According to HSE06, a (100)-oriented surface of ThOsSi3 [I4mm] (t_film = 6.3 Å) has a work function of 4.2 eV.
At the PBEsol level, a (110)-oriented surface of Zr3ZnO [Cmcm] (t_film = 9.7 Å) shows a work function of 3.6 eV.
According to r²SCAN, a (100) surface slab of RhNi3 (t_film ≈ 8 Å, surface ∥ parent {0001}_hex) has a work function of 5.0 eV.
According to r²SCAN, a (11-20)-oriented surface of YbPt2B [P6222] (t_film = 8.9 Å) has a work function of 3.9 eV.
At the vdW-DF-cx level, a (110)-oriented surface of ZrPd2Ag [P4/mmm] (t_film = 4.8 Å) (remark: doubtful) shows a work function of 4.1 eV.
According to vdW-DF3-opt1, a (10-10)-oriented surface of Rh2Au3Zn4 [P-3m1] (t_film = 11.1 Å) has a work function of 4.9 eV.
At the LDA level, a (100) film of PdAu2Sn6 (about 10 Å thick (on the ordered crystal's own axes), with Ge for the outermost Sn) shows a work function of 4.7 eV.
According to rVV10, a (111) film of PdIn2 (about 7 Å thick) has a work function of 4.3 eV.